Simulation summary

We ran vdW-DF on TaS2 (R-3m) and found that its density of states within about 0.2 eV of the Fermi level is 0.546 states/eV per atom.
We ran hybrid DFT (HSE06) on B19 TiPd (Pmma) (+0.5% uniaxial strain along [001]) and found that its density of states within about 0.2 eV of the Fermi level is 0.773 states/eV per atom, its mean Fermi velocity is 3.887 10⁵ m/s, its energy relative to the unstrained cell is 0.186 meV/atom and its uniaxial stress, positive in tension is 0.934 GPa.
When Ti2PdNiSi4 (Pm) (-2.4% uniaxial strain along [010]) is calculated with r2SCAN+rVV10, the density of states within about 0.2 eV of the Fermi level is 0.362 states/eV per atom, the energy relative to the unstrained cell is 3.196 meV/atom and the uniaxial stress, positive in tension is -1.940 GPa.
When Au3In2 (P-3m1) is calculated with DFT (LDA), the density of states within about 0.2 eV of the Fermi level is 0.264 states/eV per atom.
We ran HSE03 on BaAg2PbSi (I4mm) and found that its density of states within about 0.2 eV of the Fermi level is 0.335 states/eV per atom.
When GeSi7 (R-3m) is calculated with DFT (LDA), the density of states within about 0.2 eV of the Fermi level is 0.443 states/eV per atom.
We ran PBEsol+SOC on FePt2Pd6 (C2/m) and found that its density of states within about 0.2 eV of the Fermi level is 1.094 states/eV per atom, its largest spin moment on one atom is 3.257 μB and its largest orbital moment on one atom, in size is 0.058 μB.
We ran OFR2 on HfPd2NiGe2 (P-4m2) and found that its density of states within about 0.2 eV of the Fermi level is 0.652 states/eV per atom.
When ZrPd3Si5 (Imm2) is calculated with mBEEF, the density of states within about 0.2 eV of the Fermi level is 0.315 states/eV per atom.
When Lu4AsTe3 (Cmmm) (at 1 GPa) is calculated with MS-B86bl, the density of states within about 0.2 eV of the Fermi level is 0.379 states/eV per atom.
When Ti2Pt3Rh3 (R-3m) (on the lattice of Ti2Zn3Rh3) is calculated with rMS-RPBEl, the density of states within about 0.2 eV of the Fermi level is 0.497 states/eV per atom.
When CrPt5 (P4/mmm) (+0.5% biaxial strain in the (001) plane) is calculated with DFT (r2SCAN) (remark: doubtful: the run may have ended in a false, metastable or unconverged electronic or spin state), the density of states within about 0.2 eV of the Fermi level is 1.213 states/eV per atom and the largest spin moment on one atom is 0.006 μB.
We ran MS-PBEl on ZrTiIr (Imma) and found that its density of states within about 0.2 eV of the Fermi level is 0.742 states/eV per atom.
When Ce2N2Cl5 (Cmmm) (at 2 GPa) is calculated with DFT-PBEsol (remark: doubtful), the density of states within about 0.2 eV of the Fermi level is 0.960 states/eV per atom.
When CoTa (Pm-3m) is calculated with r2SCAN+SOC (remark: not the ground state), the density of states within about 0.2 eV of the Fermi level is 0.301 states/eV per atom, the largest spin moment on one atom is 1.670 μB and the largest orbital moment on one atom, in size is 0.096 μB.
When TaSbRh6 (P4/mmm) (-2.4% uniaxial strain along [110]) is calculated with rMS-RPBEl, the density of states within about 0.2 eV of the Fermi level is 0.546 states/eV per atom.
When rock salt TaC (Fm-3m) (-2.4% biaxial strain in the (111) plane) is calculated with LAK, the density of states within about 0.2 eV of the Fermi level is 0.283 states/eV per atom, the mean Fermi velocity is 10.54 10⁵ m/s, the energy relative to the unstrained cell is 28.84 meV/atom and the mean in-plane stress, positive in tension is -17.31 GPa.
We ran DFT (LDA) on Fe6InSb (P4/mmm) and found that its density of states within about 0.2 eV of the Fermi level is 0.950 states/eV per atom, its spin polarisation near the Fermi level is -72.04 %, its largest spin moment on one atom is 2.254 μB, its magnetocrystalline anisotropy (positive for an easy axis) is 0.007 meV/atom, its magnetocrystalline anisotropy per volume (positive for an easy axis) is 0.093 MJ/m³ and its orbital moment of the most magnetic element is 0.064 μB.
We ran DFT-PBEsol on Ti2AlN (P63/mmc) (-1.6% uniaxial strain along [0001]) and found that its density of states within about 0.2 eV of the Fermi level is 0.455 states/eV per atom, its energy relative to the unstrained cell is 2.589 meV/atom and its uniaxial stress, positive in tension is -4.184 GPa.
When MnCr2Co3 (C2/m) (on the lattice of MnPt2Co3) is calculated with r2SCAN+rVV10, the density of states within about 0.2 eV of the Fermi level is 1.093 states/eV per atom, the spin polarisation near the Fermi level is 48.68 % and the largest spin moment on one atom is 3.845 μB.
We ran PBEsol+SOC on UIrGa5 (P4/mmm) and found that its density of states within about 0.2 eV of the Fermi level is 0.637 states/eV per atom.
When La2Fe2CoPtB4 (C222) (-1.5% uniaxial strain along [001]) is calculated with vdW-DF3-opt1, the density of states within about 0.2 eV of the Fermi level is 0.507 states/eV per atom.
When Ca2MgHgBi4 (I-4m2) is calculated with DFT (LDA) (remark: doubtful: the k-mesh, or the interpolation on it, may be too coarse), the density of states within about 0.2 eV of the Fermi level is 0.205 states/eV per atom.
We ran DFT (LDA) on Sc2TiZnN (P4/mmm) (-4.5% uniaxial strain along [001], other dimensions held) and found that its density of states within about 0.2 eV of the Fermi level is 0.642 states/eV per atom, its energy relative to the unstrained cell is 35.08 meV/atom and its uniaxial stress, positive in tension is -17.37 GPa.